Simulation summary

CdGaPS in R3m, rhombohedral, v_P defect / r2SCAN with HSE06 band edges (remark: further charges may be stable) / no. of unpaired electrons for defect charge +3 0.00 / no. of unpaired electrons for defect charge +1 0.00 / no. of unpaired electrons for defect charge 0 1 / no. of unpaired electrons for defect charge -1 0.00 / no. of unpaired electrons for defect charge -2 1
PrOBr in P4/nmm, tetragonal, Oᵢ defect / r2SCAN+rVV10 with HSE06 band edges (remark: further charges may be stable) / no. of unpaired electrons for defect charge +2 0.00 / no. of unpaired electrons for defect charge 0 0.00 / no. of unpaired electrons for defect charge -1 1 / no. of unpaired electrons for defect charge -2 0.00
4H-SnS₂, Hᵢ defect / r2SCAN+rVV10 with HSE06 band edges (remark: further charges may be stable) / no. of unpaired electrons for defect charge +1 0.00 / no. of unpaired electrons for defect charge 0 1
Sr₂RhSbO₆ in P2₁/c, monoclinic, v_O defect, site 4e at 0.25 0.72 0.46 / r2SCAN with HSE06 band edges (remark: further charges may be stable) / no. of unpaired electrons for defect charge 0 0.00 / no. of unpaired electrons for defect charge -1 1
MgZnSe2 in R3m, interstitial Mg / r2SCAN+rVV10 with HSE06 band edges (remark: further charges may be stable) / no. of unpaired electrons for defect charge +2 0.00 / no. of unpaired electrons for defect charge +1 1
zircon-type YAsO₄ in I4₁/amd, tetragonal, Mg_Y defect / r2SCAN with HSE06 band edges (remark: further charges may be stable) / no. of unpaired electrons for defect charge 0 1 / no. of unpaired electrons for defect charge -1 0.00
Mg₆Se₅S in C2/m, monoclinic, Al_Mg defect, site 4i at 0.26 0 0.75 / r2SCAN with HSE06 band edges / no. of unpaired electrons for defect charge +1 0.00 / no. of unpaired electrons for defect charge 0 1 / no. of unpaired electrons for defect charge -1 0.00
Cu₂ZnSnSe₃S in P1, triclinic, Mn_Sn defect / r2SCAN with HSE06 band edges (remark: further charges may be stable) / no. of unpaired electrons for defect charge 0 3 / no. of unpaired electrons for defect charge -1 4 / no. of unpaired electrons for defect charge -2 5